Simulation summary

compound; symmetry; functional; result
Cu₂Ge (copper germanide); Pnma; DFT-r2SCAN; "width of the hyperbolic frequency range 0.00 eV; average interband dielectric loss factor ε″ over the 800–2500 nm band 55"
MnV₂O₆ (manganese vanadium oxide); C2/c; r²SCAN+U; "electron effective mass at 10° from [101̄] 2.8 m0; electron effective mass at 22° from [101] 6.3 m0; electron mass parallel to the b-axis 10 m0"